{"compound": "Hf3NbCN2", "space_group": "No. 44", "system": "-1% axial strain in the [001] direction", "method": "DFT (PBEsol)", "DOS within ~0.2 eV of E_F [states/eV per atom]": 0.448, "E(ε) − E(0) [meV/atom]": 1.793, "uniaxial stress (+ tensile, − compressive) [GPa]": -4.242}